First-principles data

According to DFT (r2SCAN), SrZn2AlSn [I4mm, #107] has a field gradient Vzz (Sn) of -0.54 ×10²¹ V/m² and a field gradient's asymmetry (Sn) of 0.00.
At the r²SCAN+rVV10 level, RbYPo2 [R-3m, #166] shows a field gradient Vzz (Rb) of -2.98 ×10²¹ V/m², a field gradient's asymmetry (Rb) of 0.00, a quadrupole coupling size (Rb) of 9.60 MHz, a highest NQR line (Rb) of 4.80 MHz, a field gradient Vzz (Y) of -0.025 ×10²¹ V/m² and a field gradient's asymmetry (Y) of 0.00.
According to r²SCAN+U+rVV10, AgMnSbCl6 [P-31c, #163] has a field gradient Vzz (Sb) of 1.74 ×10²¹ V/m², a field gradient's asymmetry (Sb) of 0.00, a quadrupole coupling size (Sb) of 22.8 MHz, a highest NQR line (Sb) of 6.83 MHz, a field gradient Vzz (Cl) of -10.5 ×10²¹ V/m² and a field gradient's asymmetry (Cl) of 0.68.
At the DFT (r2SCAN) level, Y2Ni2B2CN [P4mm, #99] shows a field gradient Vzz (Ni) of 2.69 ×10²¹ V/m², a field gradient's asymmetry (Ni) of 0.07, a quadrupole coupling size (Ni) of 10.5 MHz, a highest NQR line (Ni) of 5.27 MHz, a field gradient Vzz (C) of -1.71 ×10²¹ V/m² and a field gradient's asymmetry (C) of 0.00.
At the r²SCAN+rVV10 level, C20H20Br4I2N4 [P-1] shows a field gradient Vzz (I) of 134 ×10²¹ V/m², a field gradient's asymmetry (I) of 0.15, a quadrupole coupling size (I) of 2223 MHz and a highest NQR line (I) of 664 MHz.
At the r²SCAN+rVV10 level, WMoSe2S2 [P-6m2] shows a field gradient Vzz (Se) of -7.33 ×10²¹ V/m², a field gradient's asymmetry (Se) of 0.00, a field gradient Vzz (S) of -5.80 ×10²¹ V/m², a field gradient's asymmetry (S) of 0.00, a quadrupole coupling size (S) of 9.73 MHz and a highest NQR line (S) of 4.86 MHz.
At the DFT (r2SCAN) level, LaTiO2N [Imma, #74] shows a field gradient Vzz (La) of 13.7 ×10²¹ V/m², a field gradient's asymmetry (La) of 0.44, a quadrupole coupling size (La) of 68.3 MHz, a highest NQR line (La) of 14.4 MHz, a field gradient Vzz (Ti) of -5.30 ×10²¹ V/m² and a field gradient's asymmetry (Ti) of 0.20.
At the r²SCAN+U level, AgCrF6 [P-1] shows a field gradient Vzz (Ag) of -18.4 ×10²¹ V/m², a field gradient's asymmetry (Ag) of 0.36, a field gradient Vzz (Cr) of -7.79 ×10²¹ V/m², a field gradient's asymmetry (Cr) of 0.85, a quadrupole coupling size (Cr) of 28.3 MHz and a highest NQR line (Cr) of 15.7 MHz.
At the r²SCAN+U level, NiPtF6 [R-3] shows a field gradient Vzz (Ni) of -0.46 ×10²¹ V/m², a field gradient's asymmetry (Ni) of 0.00, a quadrupole coupling size (Ni) of 1.80 MHz, a highest NQR line (Ni) of 0.900 MHz, a field gradient Vzz (F) of 22.4 ×10²¹ V/m² and a field gradient's asymmetry (F) of 0.26.
At the DFT (r2SCAN) level, CaCoRuC2 [I-4m2, #119] shows a field gradient Vzz (Ca) of -2.49 ×10²¹ V/m², a field gradient's asymmetry (Ca) of 0.00, a quadrupole coupling size (Ca) of 2.46 MHz, a highest NQR line (Ca) of 0.527 MHz, a field gradient Vzz (Co) of 0.91 ×10²¹ V/m² and a field gradient's asymmetry (Co) of 0.00.
At the DFT (r2SCAN) level, Ti2WGa2 [P4/mbm, #127] shows a field gradient Vzz (Ga) of -4.91 ×10²¹ V/m², a field gradient's asymmetry (Ga) of 0.84, a quadrupole coupling size (Ga) of 20.3 MHz and a highest NQR line (Ga) of 11.3 MHz.
At the DFT (r2SCAN) level, Sr2Cu2Si [C2/c, #15] shows a field gradient Vzz (Sr) of 3.91 ×10²¹ V/m², a field gradient's asymmetry (Sr) of 0.77, a quadrupole coupling size (Sr) of 28.8 MHz, a highest NQR line (Sr) of 4.57 MHz, a field gradient Vzz (Cu) of 8.38 ×10²¹ V/m² and a field gradient's asymmetry (Cu) of 0.15.
According to DFT (r2SCAN), YRu2GeP [I4mm, #107] has a field gradient Vzz (Ge) of 6.18 ×10²¹ V/m², a field gradient's asymmetry (Ge) of 0.00, a quadrupole coupling size (Ge) of 29.3 MHz, a highest NQR line (Ge) of 4.88 MHz, a field gradient Vzz (P) of 3.56 ×10²¹ V/m² and a field gradient's asymmetry (P) of 0.00.
At the DFT (r2SCAN) level, La3Ni7Zn2 [R-3m, #166] shows a field gradient Vzz (Zn) of -6.10 ×10²¹ V/m², a field gradient's asymmetry (Zn) of 0.00, a quadrupole coupling size (Zn) of 18.0 MHz and a highest NQR line (Zn) of 5.40 MHz.
According to DFT (r2SCAN), Ta3Nb4V [P4/mmm] has a field gradient Vzz (V) of -0.37 ×10²¹ V/m², a field gradient's asymmetry (V) of 0.00, a quadrupole coupling size (V) of 0.465 MHz and a highest NQR line (V) of 0.100 MHz.
According to DFT (r2SCAN), Ti3FeAl3Si2 [P-62m, #189] has a field gradient Vzz (Al) of -1.87 ×10²¹ V/m², a field gradient's asymmetry (Al) of 0.23, a quadrupole coupling size (Al) of 6.64 MHz, a highest NQR line (Al) of 1.97 MHz, a field gradient Vzz (Si) of -0.89 ×10²¹ V/m² and a field gradient's asymmetry (Si) of 0.00.